Simulation summary

Ga4Co5Fe (001) (P4/mmm, tetragonal)
functional: r2SCAN
surface energy σ: 2.3 J/m²

In2B3Se3 (01-1) (P-1, triclinic)
functional: r2SCAN
remark: perhaps lowered by a distortion
surface energy σ: 0.1 J/m²